Calculated properties

compound, symmetry, case, theory, remark, result
Ba2AuIn3, Cm, at 2 GPa, DFT (LDA), -, volume 27 Å³/atom
ordered Mo0.5W0.5V2, F-43m, -, DFT-r2SCAN, without LO-TO splitting, top optical phonon 452 cm-1